| Crystal | Symmetry | Method | Remark | Top optical phonon [cm⁻¹] |
|---|---|---|---|---|
| Cs2SCl6 | Fm-3m | PBEsol | without LO-TO splitting | 345 |